DFT results

A C atom (bonded to 3 H and Si; one of 3 alike) of intact adsorbed SiMe3(NMe2) on bare Ru(0001) (coverage 0.99 per nm²) was studied in RPBE ΔSCF on r2SCAN+rVV10 geometries (remark: not checked against measurements; the hole is probably overscreened in this small cell; a charge-transfer final state, so the main line may lie higher), where its core-level C 1s binding-energy shift (relative to C bonded to 3 H and Si in gaseous SiMe3(NMe2), after adding the adsorbate-free surface's work function) equals 0.25 eV. hydrolytic cleavage of the tantalum–oxygen bond of the Ta₂O₅ model compound TaO(OH)₂-OTaO(OH)₂ by H₃O⁺ in aqueous acid (hydrolytic pathway, 1 M etchant, 3 added explicit waters) was studied in r2SCAN-D4/SMD//B3LYP-D4 (remark: this method missed its lab check; the metal has fewer neighbors than in many solids, so may react far more easily than its film; the metal may hold too few waters; ωB97M-V's barriers on metals are below measured ones; forms with a further bridge, which can be much lower, were left out), where its Gibbs energy barrier at 25 °C (largest rise from the reactants or any minimum reached first) equals 69.2 kJ/mol and its log10 of the Eyring rate per bond in s⁻¹ (25 °C, 1 mol/L of etchant) equals 0.7.